{"formula": "orthorhombic Si2CN4", "sg": "Aea2, #41", "case": "tantalum interstitial (Ta_i)", "xc": "DFT (r2SCAN)", "nearest-neighbor Ta-N distance (charge state +4) [Å]": 2.09, "nearest-neighbor Ta-N distance (charge state +3) [Å]": 1.96, "nearest-neighbor Ta-N distance (charge state +2) [Å]": 2.04, "nearest-neighbor Ta-N distance (charge state +1) [Å]": 2.05, "nearest-neighbor Ta-N distance (charge state 0) [Å]": 2.09, "nearest-neighbor Ta-C distance (charge state -1) [Å]": 2.10}